compound & symmetry & system & functional & remark & result \\
\hline
tetragonal InNbO4 (indium niobate) & P-4m2, no. 115 & at 2 GPa & DFT-PBEsol & - & directionally averaged hole effective mass (harmonic mean) 1.548 m_0 \\
monoclinic SnSi3O8 & P2/m, no. 10 & +1.5% uniaxial strain along [001], other dimensions held & DFT-PBEsol & - & directionally averaged hole effective mass (harmonic mean) 1.369 m_0; strain energy 2.073 meV/atom; σ (uniaxial, tension positive) 5.561 GPa \\
Tl2TeCl6 & Fm-3m & +2% uniaxial strain along [001], other dimensions held & DFT (LDA) & doubtful & directionally averaged hole effective mass (harmonic mean) 3.479 m_0 \\
orthorhombic BaSnHf2O6 & Pmm2, no. 25 & - & DFT-PBE & doubtful & directionally averaged hole effective mass (harmonic mean) 2.719 m_0 \\